Computed values

DFT-LDA run on GaAl2P3 in I-4m2, under biaxial strain of -1% in the (100) plane finished: theoretical energy gap = 1.3 eV
DFT-LDA run on monoclinic Ga2O3, under biaxial strain of +2.4% in the (001) plane finished: theoretical energy gap = 1.8 eV [observed: unstrained Ga2O3 (C2/m): band gap = 4.9 eV (direct)]
revTPSS run on PbCdSe2 in R-3m finished: theoretical energy gap = 0.6 eV
DFT (PBE) run on ReRu in P-3m1 finished: theoretical energy gap = 0.0 eV
DFT (r2SCAN) run on Mg5In in P-62m, under biaxial strain of +0.8% in the (0001) plane finished: theoretical energy gap = 0.0 eV
vdW-DF-cx run on GaB2N3 in Fmm2 finished: theoretical energy gap = 2.8 eV
DFT-LDA run on Mo4STe7 in Pm finished: theoretical energy gap = 0.4 eV
PBE0 run on Pb6S3Se2Te in P2/m (remark: doubtful: the step to a band edge, which was taken from another method's bands, may not hold here) finished: theoretical energy gap = 1.1 eV